First-principles data

According to PBEsol, randomly placed Si atoms on Al sites in Al3Sc (space group Pm-3m, #221) (2.9 per 100 lattice sites, or 4% of the Al sites) has an RMS atomic displacement from lattice sites of 0.03 Å and a largest eigenvalue of the strain tensor relative to the volume-matched perfect crystal, in any cell, accurate to within 2 points of 0.2 %. According to transition-state theory with Eckart tunneling on PBE0-D3(BJ)//ωB97X-D3(BJ), the gas-phase abstraction Ti(CH3CH(CH3)O)4 + H → Ti(CH3CH(CH3)O)3(CH3C(CH3)O) + H2 (remark: not checked against measurements) has a log10 rate constant (cm3 molecule-1 s-1, 100 °C, high-P limit) of -10.4, a log10 rate constant (cm3 molecule-1 s-1, 200 °C, high-P limit) of -10.4, a log10 rate constant (cm3 molecule-1 s-1, 300 °C, high-P limit) of -10.4 and a log10 rate constant (cm3 molecule-1 s-1, 400 °C, high-P limit) of -10.4. At the HSE06 level, the F-Mg pair (F_O–Mg_Hf) in ferroelectric orthorhombic HfO2 (charge 0, spin 1/2, on the O site with 3 Hf at a mean 2.10 Å, about C1 symmetry, nucleus: Hf with 7 O at 2.02 to 2.27 Å, 2.27 Å from the atom with the most spin) (remark: this charge is never the stable one; the electron may be partly the host's own) shows a ∫(ρ↑ − ρ↓) dV over the atom's Voronoi cell of -0.011 electrons, an atomic p spin population ρp (PAW sphere) of -0.001 electrons and an integrated d spin density inside the atomic PAW sphere of -0.011 electrons. At the RPBE//r2SCAN+rVV10 level, rearranged bare monoclinic ZrO2(001) after adsorption of 11.2 HF/nm² (1.07 nm² cell) (remark: a rebuilt layer, which a real surface needn't reach) shows a shift of the vacuum level from the unmodified surface, relative to the potential deep in the slab of -0.77 eV. According to r2SCAN+rVV10, wz-Zn0.67Mg0.33O alloyed with S at an anion fraction of 8.33% (stress-free, one quasi-random Zn32Mg16O44S4 cell) has a mean net Bader charge of Zn of 1.24 e, a mean net Bader charge of Mg of 1.74 e, a mean net Bader charge of S of -1.02 e and a mean net Bader charge of O of -1.44 e. At the r2SCAN level, Fe on Ga's site with added H near the interface of Si3N4 on the polar faces of GaN (3.2 Å into the GaN from interface 1, the Ga face, (0001), of GaN against Si3N4) (remark: one site in one model; its depth differs with its charge; not checked against measurements) shows an energy of reaction for passivation, with the atomic chemical potential fixed by H2 molecules and EF at the centre of the GaN band gap (negative if energy is released) of 0.12 eV. According to r2SCAN+rVV10, the band of the antisymmetric Ga-N stretch of N bonded to two C and two Ga (mixed with the skeletal bend at N bonded to two C and two Ga; skeletal bend at Ga bonded to N and three O; one mode per cell) at the reacting site after the step SiMe3(NMe2) → SiMe3* + NMe2* on clean β-Ga2O3(010) surface (1.4 nm² cell) (remark: the product may have lower forms) has a d_avg of the bonds involved in the stretching mode of 2.021 Å, an interatomic force constant along the bond axis, from the Cartesian Hessian of 5.9 eV/Å² and a participation of the named motion in the band of 24 %. At the r2SCAN level, an O atom (bonded to 2 In and 1 Ga; 3.32 Å from the defect) at an O vacancy holding one H (charge +1; as H on metal; the missing O was bonded to 3 In and 1 Ga; nearest metals In at 2.1 Å, In at 2.1 Å, Ga at 2.4 Å, In at 2.6 Å and In at 3.6 Å) in amorphous indium gallium oxide with an atomic In:Ga ratio of 3:1 (remark: such values missed their lab check; a learned potential made the glass) shows a C_Q(¹⁷O) of 5.88 MHz and an EFG asymmetry parameter η of 0.50. According to PBEsol on HSE06 geometries, the W-vacancy pair (W_Hf–V_Hf) in HfZrO4 (space group Pc, #7) (polar orthorhombic phase, Hf and Zr in alternate (001) planes, charge -3, spin 1/2, about C1 symmetry, nucleus: Hf with 7 O at 2.07 to 2.21 Å, 3.75 Å from the atom with the most spin) has a ∫(ρ↑ − ρ↓) dV over the atom's Voronoi cell of 0.003 electrons. According to RPBE at r2SCAN's lattice, Cd on Ga's site next to interstitial F in wurtzite GaN (space group P63mc) (charge -1, C1 but nearly Cs symmetry) has a ⟨d(F–Ga)⟩ over 2 Ga neighbors of the defect F of 2.034 Å. At the r2SCAN-D4/SMD//B3LYP-D4 with 12 explicit outer waters level, the aqueous equilibrium [TaF2(OH)3(H2O)] ⇌ [TaOF2(OH)2(H2O)]⁻ + H⁺ (remark: the same calculation in ωB97M-V/SMD missed its lab check; the method's mean absolute error on like measurements is 2.6 log units) shows an acid ionization constant (pK_a) at 25 °C of 2.1. According to r2SCAN, O-site C with added H close to the a-SiO2/a-InGaZnO4 interface (4.0 Å into the amorphous InGaZnO4 from interface 1) (remark: one site in one model; includes a wider rearrangement of the stack; an unsure charge correction; the passivant doesn't stay bonded at the defect; not checked against measurements) has an E_reaction (passivation, H2 reservoir) at EF = E_midgap of amorphous InGaZnO4, negative for exothermic of -2.05 eV. According to PBEsol, perovskite BaZrO3 with 1 Ba substituting for Zr and 1 O vacancy per 8 formula units (lowest arrangement found, stress-free, space group P1, pseudocubic axes a ≤ b ≤ c) (remark: the same calculation in PBEsol on the r2SCAN+rVV10 structure missed its lab check) has an a-axis high-frequency permittivity ε∞ of 4.82, an ε^∞_bb of 4.87 and an ε∞ along c of 4.88. According to PBEsol on HSE06 geometries, Cr at the Al position (Cr_Al) in sapphire (Al2O3) (charge -2, spin 5/2, about C3 symmetry, nucleus: O with 4 Al at 1.86 to 1.98 Å, 2.99 Å from the atom with the most spin, mean of 3 alike) has an isotropic hyperfine parameter a for ¹⁷O of -6.06 MHz, an electron–nuclear dipolar coupling constant T for ¹⁷O (A∥ = A_iso + 2T) of -0.74 MHz, a ¹⁷O quadrupole coupling constant of 2.11 MHz and a ∫(ρ↑ − ρ↓) dV over the atom's Voronoi cell of 0.035 electrons. At the PBEsol ΔSCF on r2SCAN geometries level, the Be-N pair (Be_B–N_B) in h-BN (space group P6_3/mmc, #194) (at the measured lattice, charge +1, atom: B with 3 N at 1.42 to 1.51 Å, 2.5 Å from the defect) (remark: such values missed their lab check, which had only other elements) shows a change in boron 1s binding energy from its perfect-crystal value of 1.78 eV. At the rev-vdW-DF2 level, atomic Cl adsorbed on Si-terminated MnP-type RhSi(011) (axes b < a < c) precovered with 4.4 CH2CHCH2 per nm² (1.58 nm² cell) (remark: this method missed its lab check on clean surfaces; the layer rearranges into a higher form than its reference, and a lower one may exist) shows an Ead (negative = bound) of -2.90 eV and a change in adsorption energy relative to the clean surface (positive = weaker binding) of 0.73 eV. At the r2SCAN+rVV10 with PBEsol's Born charges and ε∞ level, LaLuO3 in its perovskite form ((110) film at +2% biaxial strain, space group Pnma, pseudocubic axes a ≤ b, single domain at 0 K and fixed strain) (remark: not checked against measurements) shows a smallest principal component of the static permittivity tensor of 25.9, an intermediate principal static dielectric constant of 28.9 and an ε_static (largest eigenvalue) of 34.4. At the ωB97M-V/C-PCM//B3LYP-D4 level, the aqueous cleavage of the Si-O bond of Si(OSiH3)3-OSiH3 (a cluster model of SiO2) by HF2⁻ with NH4⁺ (3 further explicit waters, etchant at 1 mol/L, its parts already together, associative path) (remark: this method missed its lab check) shows a Gibbs free energy barrier at 25 °C (largest rise from the reactants or any preceding minimum) of 69.2 kJ/mol and a common logarithm of the transition-state theory (TST) rate per bond per second with 1 molar pre-associated etchant at 25 °C of 0.7. At the r2SCAN level, a vacancy of S next to a vacancy of S in zinc-blende ZnS (space group F-43m) (charge +2, atom: Zn with 2 S at 2.41 to 2.50 Å and 2 Zn at 2.69 to 2.75 Å, part of the defect) shows a ground-state q_Bader(Zn) of 0.39 e and a change in Zn Bader charge relative to the perfect crystal of -0.55 e. According to r2SCAN, an O atom (bonded to 2 Ga and 1 Zn at 1.87 to 1.96 Å) in amorphous gallium zinc oxide with an atomic Ga:Zn ratio of 5:1 (defect-free, quenched sample 8) (remark: such values missed their lab check; a learned potential made the glass) has a C_Q(¹⁷O) of 5.92 MHz and an EFG asymmetry parameter η of 0.52. At the HSE06 on r2SCAN geometries level, Mo on Si's site at the 90° Shockley partial in Si (space group Fd-3m) (Burgers vector 1/6⟨112⟩, line along ⟨110⟩, glide plane (111), core structure: glide set, with the double-period reconstruction, one defect per 15.4 Å of line) (remark: the same calculation in r2SCAN missed its lab check) shows a defect–dislocation interaction energy at EF = Eg/2 above the VBM, attraction counted as positive, charge -1 at the core and 0 in bulk of 0.81 eV, a defect–dislocation binding energy for q = 0, positive for attraction of 0.68 eV and a defect–dislocation binding energy for q = -1, positive for attraction of 1.36 eV. At the PBEsol level, Bi solute at the Σ5(310)[001] STGB in bcc Mo (one solute atom per 0.78 nm²) (remark: the same calculation in r2SCAN missed its lab check) shows a lowest segregation energy, referenced to a substitutional site in bulk Mo (negative values favour segregation) of -1.27 eV. At the LAK on r2SCAN geometries level, an O atom (bonded to 1 Ga and 2 Zn; 1.57 Å from the defect) at interstitial H (charge +1; as a hydroxyl; nearest metals Zn at 2.5 Å, Ga at 2.5 Å, Ga at 2.5 Å, Ga at 2.6 Å and Zn at 2.8 Å) in amorphous gallium zinc oxide with an atomic Ga:Zn ratio of 1:1 (remark: such values missed their lab check; a learned potential made the glass; includes a lasting rearrangement of the glass) shows a C_Q(¹⁷O) of -3.79 MHz. At the r2SCAN+rVV10 on rev-vdW-DF2 geometries level, an ordered monolayer of the thiol C11H24OS (R-SH → RS* + ½ H2, R = 11-hydroxyundecyl) on (111) face of bare gold (3.92 molecules per nm², 2 per cell) (remark: this kind of calculation missed its lab check; without the metal adatoms that real thiolates bind; such changes were mostly too negative; without the herringbone reconstruction) shows a work function change upon coating of -1.10 eV.